Calculated properties

fluorinated anatase TiO2(101), with 5.2 terminal F and 5.2 bridging F per nm², C atom (bonded to 2 O and C) of intact adsorbed acetic acid, coverage 0.86 per nm² by r2SCAN ΔSCF on r2SCAN+rVV10 geometries (remark: its lab check passed, but had no case like this; less sure, as electrons probably drifted into a level that the hole pulls down) → C 1s core-level binding energy (CLBE, from the surface's pre-adsorption vacuum level, aligned to one measured peak) 295.96 eV
clean (111) surface of copper, C atom (bonded to 3 H and N; one of 6 alike) of intact adsorbed As(NMe2)3, surface coverage 1.14 nm⁻² by r2SCAN ΔSCF on r2SCAN+rVV10 geometries (remark: its lab check passed, but had no case like this; the hole is probably overscreened in this small cell) → C 1s binding energy (referenced to the Fermi level, calibrated to one measured line) 285.79 eV
amorphous HfO2 surface with OH at an areal density of 6.7 nm⁻², C atom (in CH4AlO; bonded to 3 H and Al) of the adsorbed product of the step O-AlMe2* + H2O → O-AlMe(OH)* + CH4 (earlier: AlMe3 monomer binds at O-H and loses Me as CH4), surface coverage 0.84 nm⁻² by HSE06 ΔSCF on r2SCAN+rVV10 geometries (remark: its lab check passed, but had no case like this; one small patch, and a learned potential made the glass; the product may have lower forms) → C 1s core-level binding energy (CLBE, from the surface's pre-adsorption vacuum level, aligned to one measured peak) 288.22 eV
clean (111) surface of iridium, C atom (bonded to 3 H and C; C-C 1.51 Å; one of 2 alike) of intact adsorbed Ir(acac)3, surface coverage 0.63 nm⁻² by RPBE ΔSCF on r2SCAN+rVV10 geometries (remark: its lab check passed, but had no case like this) → C 1s binding energy (referenced to the Fermi level, calibrated to one measured line) 284.14 eV
amorphous Al2O3 surface with OH at an areal density of 7.2 nm⁻², C atom (bonded to O and 3 C; one of 4 alike) of intact adsorbed Hf(OtBu)4, surface coverage 0.45 nm⁻² by r2SCAN ΔSCF on r2SCAN+rVV10 geometries (remark: its lab check passed, but had no case like this; one small patch, and a learned potential made the glass; the surface is metastable, as it has a lower form; partly dissociated, with a bond stretched by over 18%; a bond of the surface opens) → C 1s core-level binding energy (CLBE, from the surface's pre-adsorption vacuum level, aligned to one measured peak) 291.37 eV
clean C54-TiSi2(001) slab, C atom (in C5H5; bonded to H and 2 C, and to Ti of the surface; one of 5 alike) of reacted TiCp(NMe2)3 (split into C6H18N3Ti (on Si and Ti) and C5H5 (on Ti)), surface coverage 0.64 nm⁻² by PBEsol ΔSCF on r2SCAN+rVV10 geometries (remark: its lab check passed, but had no case like this; the thin slab distorts; the surface is metastable, as it has a lower form; other products may be lower) → C 1s binding energy (referenced to the Fermi level, calibrated to one measured line) 284.52 eV
bare (0001)-oriented β-Si3N4 surface, C atom (bonded to O and 2 C, and to N of the surface; one of 2 alike) of intact adsorbed hexafluoroacetylacetone (enol), surface coverage 0.67 nm⁻² by r2SCAN ΔSCF on r2SCAN+rVV10 geometries (remark: its lab check passed, but had no case like this; the surface is metastable, as it has a lower form; at best metastable, as a reacted form is lower) → C 1s core-level binding energy (CLBE, from the surface's pre-adsorption vacuum level, aligned to one measured peak) 294.04 eV
amorphous SiO2 with 4.1 OH per nm², C atom (in C2H5OSb; bonded to 3 H and C) of the adsorbed product of the step O-H* + O-Sb(OEt)2* → (O)2Sb(OEt)* + EtOH (earlier: Sb(OEt)3 binds at O-H and loses OEt as EtOH), coverage 0.69 per nm² by PBEsol ΔSCF on r2SCAN+rVV10 geometries (remark: its lab check passed, but had no case like this; one small patch, and a learned potential made the glass; the surface is metastable, as it has a lower form; the product may have lower forms; less sure, as electrons probably drifted into a level that the hole pulls down) → C 1s core-level binding energy (CLBE, from the surface's pre-adsorption vacuum level, aligned to one measured peak) 290.27 eV
hydroxylated hexagonal (wurtzite) ZnO(10-10) with terminal OH at 3.0, bridging OH at 3.0 and H2O at 3.0 per nm², C atom (in C2H6Al; bonded to 3 H and Al; one of 2 alike) of the adsorbed product of the step O-H* + AlMe3 → O-AlMe2* + CH4, surface coverage 0.75 nm⁻² by PBEsol ΔSCF on r2SCAN+rVV10 geometries (remark: its lab check passed, but had no case like this; the product may have lower forms) → C 1s core-level binding energy (CLBE, from the surface's pre-adsorption vacuum level, aligned to one measured peak) 287.86 eV
Ru(0001), with a quarter layer of O in hcp hollows (2×2), C atom (bonded to 3 H and C; one of 12 alike) of intact adsorbed Hf(OtBu)4, coverage 0.57 per nm² by r2SCAN ΔSCF on r2SCAN+rVV10 geometries (remark: its lab check passed, but had no case like this; a bond of the surface opens) → C 1s binding energy (referenced to the Fermi level, calibrated to one measured line) 284.64 eV
clean (111) surface of palladium, C atom (in C2H5; bonded to 3 H and C; one of 2 alike) of reacted GaEt3 (split into C2H5Ga (on Pd) and 2 × C2H5 (on Pd)), surface coverage 0.95 nm⁻² by PBEsol ΔSCF on r2SCAN+rVV10 geometries (remark: its lab check passed, but had no case like this; other products may be lower) → C 1s binding energy (referenced to the Fermi level, calibrated to one measured line) 283.89 eV
clean (-111) face of ZrO2 in the monoclinic phase, C atom (bonded to 3 H and N; C-N 1.46 Å) of intact adsorbed Sn(NMe2)4, surface coverage 0.75 nm⁻² by r2SCAN ΔSCF on r2SCAN+rVV10 geometries (remark: its lab check passed, but had no case like this) → C 1s core-level binding energy (CLBE, from the surface's pre-adsorption vacuum level, aligned to one measured peak) 290.69 eV